DFT results

r²SCAN+rVV10 run on bare AlN(10-10), Cl atom (bonded to Ti, and to Al of the surface; one of 4 alike) of intact adsorbed TiCl4, coverage 1.08 per nm² (remark: partly dissociated, with a bond stretched by over 18%) finished: d(Cl–Ti) = 2.57 Å, Cl(adsorbate)-Al(surface) bond distance = 2.32 Å, height h above the top non-H atom of the adsorbate-free slab = 2.1 Å
HSE06 run on diamond cubic Si (Fd-3m), N on Si's site, in its lowest form at each charge finished: CTL (0/-1) referenced to the valence band edge, cell volume changed hydrostatically by -1.5% = 0.882 eV, CTL (0/-1) referenced to the valence band edge, cell volume changed hydrostatically by +1.5% = 0.937 eV, ε(0/-1) − E_VBM at -2% (001) biaxial strain, lowest-energy orientation = 0.727 eV, ε(0/-1) − E_VBM at +2% (001) biaxial strain, lowest-energy orientation = 0.769 eV, defect level E(0/-1) − Ev in the most stable orientation, uniaxially stressed along [110] to -1% strain = 0.810 eV, defect level E(0/-1) − Ev in the most stable orientation, uniaxially stressed along [110] to +1% strain = 0.863 eV